PBEsol predicts that In₄NSb₃ (P4̄m2) has a D(E) averaged from about 0.2 eV below to about 0.2 eV above EF of 0.222 states/eV per atom.
PBE gives NbWS2Te2 (P3m1) (-1% uniaxial strain along [1-100]) a D(E) averaged from about 0.2 eV below to about 0.2 eV above EF of 0.644 states/eV per atom.
LDA gives TaWSe₄ (Cmmm) a D(E) averaged from about 0.2 eV below to about 0.2 eV above EF of 0.665 states/eV per atom.
PBEsol predicts that Fe₃CoPt₃ (Cm) has a D(E) averaged from about 0.2 eV below to about 0.2 eV above EF of 0.973 states/eV per atom, a spin polarisation of the electronic states near the Fermi level of -47.16 % and a max. atomic spin moment ms of 2.774 Bohr magnetons.